With DFT-PBEsol, we obtain for a neutral vacant Pd site (VPd) (next to 4 Au, 4 Pd and 4 Sn) in tetragonal Pd₂AuSn (space group P4/mmm, #123) (relative to the pure elements, supercell of 32 atoms) an energy of formation of 1.00 eV.
With MACE-MPA-0 (machine-learned potential), we obtain for a neutral Se vacancy in W2SSeTe2 (space group P3m1) (24-atom cell, from the pure elements) (remark: doubtful: it includes the strain energy of another functional's geometry) an energy of formation of 2.71 eV.
Calculations on a neutral vacant Rh site (VRh) in cubic RhAg₇ (space group Fm-3m, #225) (32-atom simulation cell, Ag-rich chemical potentials) with DFT (r2SCAN) yield an energy of formation of 1.10 eV.
Calculations on a neutral vacant Se site (VSe) (next to 1 Cd and 3 Hg) in rhombohedral Cd₆HgS₅Se₂ (space group R3m, #160) (relative to the pure elements, supercell of 42 atoms) with r2SCAN+D3(BJ)-ATM+SOC (remark: doubtful: it includes the strain energy of another functional's geometry) yield an energy of formation of 1.89 eV.
Calculations on a neutral Ti-on-Mo antisite defect (TiMo) in rhombohedral Ti₃MoC₄ (space group R-3m, #166) (relative to the pure elements, supercell of 32 atoms) with r2SCAN+SOC yield an energy of formation of -2.15 eV.
Calculations on a neutral Te-on-Hg antisite defect (TeHg) (4-fold site) in monoclinic Hg₂TeBr₃ (space group P2₁/c, #14) (relative to the pure elements, supercell of 24 atoms) with r2SCAN+rVV10 (remark: doubtful: it includes the strain energy of another functional's geometry) yield an energy of formation of 1.36 eV.
Calculations on neutral interstitial Li (Liᵢ) in cubic RbMgBO₃ (space group P2₁3, #198) (relative to the pure elements, supercell of 24 atoms) with DFT (LDA) (remark: doubtful: it includes the strain energy of another functional's geometry) yield an energy of formation of 1.46 eV.
Calculations on a neutral vacant Te site (VTe) (site 1 of 3) in trigonal ordered Sn₀.₅Ge₀.₅Se₀.₅Te₀.₅ (space group P3m1, #156) (relative to the pure elements, supercell of 48 atoms) with DFT-PBEsol yield an energy of formation of 1.97 eV.
With DFT-PBEsol, we obtain for a neutral Cu-on-Pt antisite (next to 11 Cu and 1 Pt) in Pt3Cu8 (space group C2/m) (33-atom cell, Pt-rich) an energy of formation of 0.47 eV.
Calculations on a neutral C-on-Ge antisite (site 1 of 4) in Ge2Si3C2 (space group Cm) (42-atom cell, from the pure elements) with DFT (LDA) (remark: doubtful: it includes the strain energy of another functional's geometry) yield an energy of formation of -0.62 eV.
With r2SCAN+D3(BJ)-ATM, we obtain for a neutral Pd-on-Ta antisite defect (PdTa) in hexagonal HfTaPd₆ (space group P6₃/mmc, #194) (relative to the pure elements, supercell of 48 atoms) an energy of formation of 0.19 eV.
Calculations on a neutral Si vacancy (site 4 of 9) in Sn2Ge5Si9 (space group P1) (32-atom cell, from the pure elements) with DFT (r2SCAN) yield an energy of formation of 1.82 eV.
Calculations on a neutral Rh-on-Au antisite defect (RhAu) in tetragonal YRhAu₂ (space group P4/mmm, #123) (relative to the pure elements, supercell of 32 atoms) with r2SCAN+SOC (remark: doubtful: it includes the strain energy of another functional's geometry) yield an energy of formation of -0.10 eV.
Calculations on a neutral Sr-on-Pt antisite defect (SrPt) in rhombohedral BaSrPtZn (space group R3m, #160) (relative to the pure elements, supercell of 28 atoms) with DFT-PBEsol yield an energy of formation of 3.69 eV.
With DFT (r2SCAN), we obtain for a neutral P vacancy (3-fold site) in La2Ni3P4 (space group P-4m2) (36-atom cell, from the pure elements) an energy of formation of 2.07 eV.
With DFT (r2SCAN), we obtain for neutral interstitial C (Cᵢ) in tetragonal CaBi (space group P4/mmm, #123) (32-atom simulation cell, Bi-rich chemical potentials) an energy of formation of 2.74 eV.